Zn3MgSe3Te (P3m1)
functional: PBEsol
mean electron mass: 0.11 m_e

SnGa2I6 (R3), two-dimensional (2D) nanosheet, 4 monolayers
functional: HSE06+D3
remark: doubtful
mean electron mass: 0.40 m_e

GaAl2In2P3S3 (Pmm2)
functional: TASK
mean electron mass: 0.29 m_e

PdRbCsH4 (P-4n2)
functional: mBEEF
mean electron mass: 1.07 m_e

SnCu2Cl6 (R-3)
functional: r2SCAN+rVV10
mean electron mass: 0.43 m_e

NbTaO5 (Cm)
functional: GLLB-SC
mean electron mass: 0.95 m_e

Bi2CaO4 (R-3m), two-dimensional (2D) nanosheet, 2 monolayers
functional: rev-vdW-DF2
mean electron mass: 1.36 m_e

TlInTiF6 (Cm)
functional: r²SCAN
remark: doubtful
mean electron mass: 5.14 m_e

BaSeS (Cc)
functional: LDA
mean electron mass: 0.25 m_e

Au3Na2KC6 (C2/m)
functional: SOGGA
mean electron mass: 0.31 m_e

AlN (Fm-3m)
functional: HSE06
mean electron mass: 0.38 m_e

orthorhombic SiP2 (Pnma)
functional: r2SCAN+D3(BJ)
remark: doubtful
mean electron mass: 0.34 m_e

Bi6O8ICl (I4/mmm)
functional: r²SCAN
mean electron mass: 0.28 m_e

MoLi2NaO3F3 (R3)
functional: vdW-DF3-opt1
remark: doubtful
mean electron mass: 4.96 m_e

Ge3AsP2 (C2/m), sheet, 2 layers
functional: r2SCAN+D3(BJ)
mean electron mass: 0.29 m_e

BaSrSnGeN4 (I-4)
functional: PBEsol
mean electron mass: 0.27 m_e